According to r2SCAN, CuCo$_4$Hf in No. 216 has a magnitude of the Hf spin magnetic moment with spin-orbit coupling of 0.36 μ_B, a magnitude of the Co spin magnetic moment with spin-orbit coupling of 1.69 μ_B and a net spin moment with SOC of 5.63 μB per formula unit.
According to r2SCAN, PuNp$_2$Na$_3$S$_6$ in No. 12 has a net magnetic moment μ of 1.08 Bohr magnetons per atom.